First-principles data

Task: estimate the r2SCAN+rVV10 on rev-vdW-DF2 geometries result for an ordered monolayer of the sulfonic acid C10H5F17O3S (R-SO3H → RSO3* + ½ H2, R = 1H,1H,2H,2H-perfluorodecyl) on bare Ru(0001) (3.17 molecules per nm², 2 per cell) (remark: not checked against measurements).
Answer: reaction energy per molecule relative to the uncoated surface and gas-phase molecules (negative = favorable) -2.96 eV and work function Φ of the uncoated substrate 5.18 eV

Task: estimate the r2SCAN result for a substitutional vanadium impurity at the Ba site in tetragonal perovskite BaTiO₃ (remark: the perfect host is probably unstable at 0 K).
Answer: number of unpaired electrons in the +3 charge state 0.0, number of unpaired electrons in the +1 charge state 2, number of unpaired electrons in the 0 charge state 3, m_loc(V), q = +1, PAW-sphere projection 1.82 μB and m_loc(V), q = 0, PAW-sphere projection 2.53 μB

Q: What does HISS + transition-state theory with a kT/h prefactor give for a Si dangling bond (backed by three Si) near the interface of Al2O3 on Si(001) (0.5 Å into the Si from interface 2, the lower (001) face of Si against Al2O3, total charge 0, reaction: Si-H → H in one of that atom's back bonds) (remark: one path at one site in one model; the same calculation in HSE06 missed its lab check)?
A: The base-10 logarithm of the zero-point-corrected forward rate in s⁻¹ at 125 °C is -9.8, the base-10 logarithm of the zero-point-corrected forward rate in s⁻¹ at 400 °C is -0.3, the decadic logarithm of the ZPVE-corrected rate constant of the reverse reaction in s⁻¹ at 125 °C is 9.1 and the decadic logarithm of the ZPVE-corrected rate constant of the reverse reaction in s⁻¹ at 400 °C is 10.9.

Q: What does DD-r2SCAN + one-dimensional multiphonon theory with HSE06 coupling give for a N vacancy defect neighboring a substitutional C impurity at the N site in β-Si₃N₄ (first N site 3-coordinate by Si, mean 1.73 Å, second N site 3-coordinate by Si, mean 1.74 Å, spin-only moments 0 μB (charge +2) and 1 μB (charge +1), charge +1 in a higher-lying local minimum) (remark: one charge is never the lowest (negative U); from an extrapolated curve; other routes probably dominate; depends on where the coupling is taken; such values missed their lab check badly, and real capture can be far faster)?
A: The direct nonradiative multiphonon electron capture cross section at T = 300 K, initial charge state +2 is 4e-24 cm².

Task: estimate the r2SCAN+rVV10 result for the band of the Al-N stretch of NH2 bonded to Al (mixed with the motion of the slab's own bonds; 5 modes per cell) at the reacting site before the step N-H* + N-Hf(NH2)3* → (N)2Hf(NH2)2* + NH3 (earlier: HfCl4 binds at N-H and loses Cl as HCl, then NH3 replaces the grafted group's Cl with NH2, releasing HCl (three times)) on AlN(10-10) fully covered with Al–NH₂ and N–H groups (one adsorbate per top-layer Al or N) (lateral cell size 0.9 nm²).
Answer: intensity-weighted ⟨ν̃_harm⟩ 750 cm⁻¹ and harmonic wavenumber after deuteration (H → D) 664 cm⁻¹

Task: estimate the rev-vdW-DF2 result for an ordered monolayer of the carboxylic acid C13H10O2 (R-COOH → RCOO* + ½ H2, R = biphenyl-4-yl) on bare Ni(111) (3.85 molecules per nm², 2 per cell).
Answer: average number of bonds formed with the substrate 2 per molecule and average length of the bonds between the molecule's oxygen and surface nickel 1.92 Å

Task: estimate the HSE06 result for a substitutional Ca impurity at the Pb site in ordered PbZr₀.₅Ti₀.₅O₃ (R3m) (at the 3a Wyckoff position with 9 O nearest neighbours, average distance 2.77 Å) (remark: this charge state isn't settled).
Answer: d_min(Ca–O), q = +4 2.40 Å, distance of the Ca atom from the lattice site, charge +4 0.23 Å, d_min(Ca–O), q = +3 2.34 Å, distance of the Ca atom from the lattice site, charge +3 0.42 Å, d_min(Ca–O), q = +2 2.35 Å and distance of the Ca atom from the lattice site, charge +2 0.29 Å

Task: estimate the RPBE//r2SCAN+rVV10 result for the reaction Sc* + 3 F* + 2 N2H4(g) → Sc vacancy + ScF3(N2H4)2(g) at a top Sc atom (originally bonded to 5 F) on fivefold site on the (100) surface of ScF₃ (lateral cell area of 1.62 nm²) (remark: not checked against measurements; includes a rearrangement of the surface; the vacancy's form may be peculiar to r2SCAN+rVV10).
Answer: ΔE_overall per atom removed 2.68 eV